Simulation summary

We ran r2SCAN on ordered YPd2Ge0.5Si1.5 [#115] and found that its bulk over shear modulus is 3.20. We ran r2SCAN on VFe6Si [P4/mmm] and found that its bulk over shear modulus is 1.89.